one Al atom on free-standing monolayer h-BN with a single B vacancy whose 3 rim atoms are replaced by O / HSE06+rVV10 on r2SCAN+rVV10 geometries (remark: the same calculation in r2SCAN+rVV10 missed its lab check) / maximum binding energy over all sites, relative to the free atom (positive = bound): 0.44 eV / transition-state energy for penetration relative to the free atom: 1.02 eV / lowest-energy-site energy with respect to an adatom on the pristine monolayer: -0.12 eV / energy relative to an adatom on the pristine sheet at the transition state for passing through: 1.34 eV